| formula | method | result |
|---|---|---|
| the insertion of Al(SiH3) into H3Si-SiH3 | CCSD(T) at the basis limit | insertion barrier height 34.03 kJ/mol; ΔE_rxn -125.83 kJ/mol; singlet–triplet gap of the inserting species 142.10 kJ/mol |
| oxygen on a monolayer of Tc on Pd(111) | r²SCAN (VASP, free layers: 2, k points: 12, layers: 4) | adsorption energy of atomic oxygen at 1/4 monolayer coverage -4.04 eV; ΔE_ads(O, 1/4 → 1/2 ML) -3.61 eV |
| insertion reaction of SiH(SiH3) with the H3Si–OSiH3 σ bond | CCSD(T) (PySCF, basis: cc-pV(T+d)Z) | insertion barrier height -22.05 kJ/mol |
| O adlayer on a monolayer Fe film atop Co on V(110) under an imposed strain of -1% | the mean of r²SCAN and BEEF-vdW | adsorption energy of atomic oxygen at 1/4 monolayer coverage -3.32 eV; energy to exchange the top two layers with adsorbed oxygen 0.20 eV/atom |
| a (21-30) grain boundary in Ru with O in hole 1 and O in hole 2 | HSE06 (our DFT code, on a learned potential's structure, coarse mesh) | grain boundary segregation energy per defect -2.02 eV; grain boundary energy (GBE) -0.1 J/m2 |
| Σ17(410) grain boundary in copper containing an interstitial sulfur impurity at site 1 | LDA (SIESTA, on a learned potential's structure, single-ζ, transmission mesh ang: 130) | specific resistance AR 0.695 fΩ m² |
| wide sample 9 of the contact of amorphous Ti0.50(Si,Ge)0.50 on Si0.5Ge0.5 with Ge replaced by C at plane 2, site 5 (3 Ge and 1 Si neighbours) | a tunnelling model on r²SCAN (our DFT code, on VASP's structure) | log₁₀ of the contact resistance-area product in Ω·cm² -8.77 |
| Ru (11-22) GB with S segregated to interstitial site 1 and O to interstitial site 3 | r²SCAN (our DFT code, on a learned potential's structure) | specific resistance AR 0.827 fΩ m² |
| wide model 7 of the a-Ti0.50Si0.50/Si interface with S_Si in plane 4 (site 8, 4 Si in the first shell) | HSE06 with spin–orbit coupling | energy change on segregation from the bulk -0.86 eV; n-SBH change -0.528 eV |
| Al_Si at the a-Ti0.33Si0.67/Si contact (plane 2, site 2, 4 Si neighbours, sample 4) | r²SCAN | excess volume introduced by the dopant 1.39 Å³; residual energy after dopant removal 0.0026 eV; magnitude of the residual volume change after removing the dopant 0.083 Å³ |
| antimony replacing silicon at site 2 (surrounded by 2 Mo and 3 Si) in atomic plane 1 of sample 1 of an amorphous Mo0.33Si0.67 contact on silicon | HSE06 with spin–orbit coupling | energy change on segregation from the bulk -0.7 eV; n-SBH change 0.009 eV |
| O on the Rh(111) surface under -2% strain following a 4.7 L O2 exposure at 450 K | kinetic Monte Carlo on BEEF-vdW (VASP, hop ceiling: 3) | O_ads coverage 0.34 ML |
| exchange reaction of COF2 with H3Si-OH | MP2 (PySCF, basis: jun-cc-pV(Q+d)Z) | E(products) − E(reactants) -0.828 eV |
| O/Ir(1 ML)/Rh(111) | r²SCAN (our DFT code, four layers) | adsorption energy of atomic oxygen at 1/4 monolayer coverage -1.74 eV |
| Σ5(210) boundary in a bicrystal of molybdenum | PET-MAD (a learned potential) | grain boundary energy (GBE) 1.943 J/m2; GB expansion eGB 0.192 Å |
| interfacial B migration in Si(110)/SiO2 (model B, path Si⁰-Si¹⁺-O, entry 29: r(Si-Si) = 2.41 Å, θ(Si-O-Si) = 133°) | HSE06 (VASP, on relaxed structures, arrangements: 3, test path: True) | migration energy 0.51 eV |
| Mo Σ5(310) grain boundary with substitutional B at the tight site | r²SCAN | grain boundary segregation energy per defect -3.84 eV; GB expansion eGB 0.470 Å |
| O/W(110) after exposure to 30 L of O2 at 400 K | kinetic Monte Carlo on the mean of r²SCAN and BEEF-vdW | O_ads coverage 0.75 ML |
| HF + (H3C)3Si-OH reaction | CCSD(T) (Psi4, jul-cc-pV(D+d)Z) | E(products) − E(reactants) -0.530 eV |
| arsenic in place of germanium at site 3, coordinated to 1 Ti and 3 Si, inside the amorphous Ti0.50(Si,Ge)0.50 layer contacting the Si0.5Ge0.5 substrate (sample 7) | HSE06 with spin–orbit coupling | energy change on segregation from the bulk -1.21 eV; n-SBH change -0.126 eV |
| oxygen on a monolayer of Os on Ru on Os(0001) | RPA (GPAW, free layers: 2, k points: 12, layers: 4) | differential O adsorption energy from 1/2 to 1 ML -1.75 eV |
| Σ7(123) grain boundary in Cu with substitutional O at its most open site and a vacancy at its most crowded site | r²SCAN (our DFT code, on a learned potential's structure, cutoff ev: 550, lead ang: 30, mesh ang: 32, transmission mesh ang: 130) | specific resistance AR 0.736 fΩ m² |
| antimony replacing silicon at site 2 (surrounded by 2 Ge and 2 Si) in atomic layer 3 of sample 12 of an amorphous Ti0.50(Si,Ge)0.50 contact on Si0.5Ge0.5 | r²SCAN | excess volume introduced by the dopant 8.27 Å³; residual energy after dopant removal 0.00046 eV; magnitude of the residual volume change after removing the dopant 0.042 Å³ |
| O/Nb(110) after exposure to 10 L of O2 at 450 K | the mean of r²SCAN and BEEF-vdW | differential O adsorption energy at the final coverage -4.47 eV; mean adsorption energy of oxygen -4.69 eV |